DFT results

DFT-PBEsol gives orthorhombic K$_2$Sr$_2$STe$_2$ (space group Immm, #71) a bulk elastic modulus of 23 GPa.
DFT-PBEsol predicts that a neutral Al-on-Cu antisite in MnCu2Al Heusler alloy (space group Fm-3m) (32-atom cell) has an average outward displacement of the defect's nearest neighbors of 0.062 Å and a greatest distance moved by any host atom of 0.098 Å.
DFT-HSE06 predicts that Sr substituting for La in LaYRu2Si2 (space group P4mm) (12.5% Sr) has an average DOS within approximately ±0.4 eV of the Fermi level of 0.480 states/eV per atom.
DFT-r2SCAN gives Pt substituting for Pd (Pt$_{\mathrm{Pd}}$) (9-fold site) in orthorhombic Pd$_3$Te$_2$ (space group Cmcm, #63) (8.33% Pt doping) an average DOS within approximately ±0.4 eV of the Fermi level of 0.525 states/eV per atom.
DFT-r2SCAN gives LaIr2O6 (space group P-31m) a ΔH$_f$ of -1.67 eV per atom.
r²SCAN+D3(BJ) predicts that a sheet of monoclinic ZrSSe (space group P2/m, #10) (4 ML) has a cleavage energy E$_{cl}$ of 0.36 J/m².
DFT-PBEsol gives Si substituting for In (Si$_{\mathrm{In}}$) in CsCl-type RhIn (space group Pm-3m, #221) (1-in-16 replacement) a lattice parameter along the a axis of 3.177 Å, a ⟨d$_{NN}$⟩ (dopant site, 8-fold coordination) of 2.587 Å and a relative change in volume per atom of -1.177 %.
r²SCAN+SOC predicts that monoclinic Sc$_5$GeS$_5$ (space group C2/m, #12) has an average DOS within approximately ±0.4 eV of the Fermi level of 0.222 states/eV per atom.
SevenNet-l3i5 (machine-learned potential) gives the (100) surface of VPd7 (space group I4/mmm) (9.7 Å film) a γ$_{surf}$ of 1.31 J/m².
DFT-r2SCAN gives monoclinic Ba$_4$Si$_2$Te$_7$S (space group Pm, #6) a mean nearest-neighbour distance of S of 2.134 Å and a mean nearest-neighbour distance of Te of 2.529 Å.
DFT-HSE06 predicts that a (001) film of Pd$_2$Te (approximately 12 Å thick) has an average DOS within approximately ±0.2 eV of the Fermi level of 0.455 states/eV per atom.
SCAN+rVV10 predicts that Sb substituting for Ge in Si7C5Ge2 (space group Imm2) (1 in 4) (remark: doubtful: it includes the strain energy of another functional's geometry) has a substitution energy E$_{sub}$ of 1.16 eV.
HISS predicts that monoclinic TiNi$_2$ZnAl$_4$ (space group C2/m, #12) has an average DOS within approximately ±0.4 eV of the Fermi level of 0.297 states/eV per atom.
DFT-HSE06 predicts that monoclinic YFe$_2$O$_4$ (space group C2/m, #12) has a calculated max. energy gap near E$_F$ of 1.450 eV, a calculated HOMO-LUMO gap of 1.248 eV and a maximum site-projected spin moment of 3.805 Bohr magnetons.
SevenNet-0+D3(BJ) (machine-learned potential) gives a neutral P vacancy (next to 4 Al) in GaAl2P3 (space group P63mc) (36-atom cell, from the pure elements) an E$_f$ of 3.68 eV.
DFT-r2SCAN predicts that orthorhombic Pt$_5$Cu$_7$ (space group Cmmm, #65) has a ΔH$_f$ of -0.11 eV per atom.
DFT-PBEsol predicts that monoclinic Ni$_5$Ga$_6$ (space group C2/m, #12) (remark: doubtful: it relaxed to a cell whose proportions differ from the given one's by over 8%) has an average DOS within approximately ±0.4 eV of the Fermi level of 0.419 states/eV per atom.
DFT-HSE06 gives tetragonal Ti$_3$RhZn$_2$ (110) (space group P4mm, #99) (8.8 Å thick) an average DOS within approximately ±0.2 eV of the Fermi level of 0.542 states/eV per atom.
rev-vdW-DF2 predicts that a sheet of monoclinic ZrTiS$_4$ (space group P2/m, #10) (1L) has an E$_{vac}$ − E$_{VBM}$ of 6.24 eV.
MACE-MPA-0 (machine-learned potential) predicts that Mg2Au3Ag4 (space group C2/m) has an atomic volume of 18.0 Å³ per atom.
DFT (LDA) gives monoclinic Mn$_2$Fe$_3$Ni$_2$ (100) (space group C2/m, #12) (4.9 Å thick) (remark: not the ground state) a total magnetic moment per atom of 1.09 Bohr magnetons per atom.
PBEsol+DMFT predicts that triclinic RbCrI$_3$ (space group P-1, #2) has a largest lasting magnetic moment of any d shell in the paramagnetic regime of 4.009 Bohr magnetons and a largest instantaneous d-electron local moment of 4.082 Bohr magnetons.
SCAN0 predicts that InSbO4 (space group Cmmm) has a calculated E$_g$ of 3.48 eV.
vdW-DF-cx predicts that Ge substituting for vanadium (Ge$_{\mathrm{V}}$) in gurimite (Ba$_3$V$_2$O$_8$) (1-in-8 replacement) (remark: doubtful: it includes the strain energy of another functional's geometry) has a substitution energy E$_{sub}$ of 6.21 eV.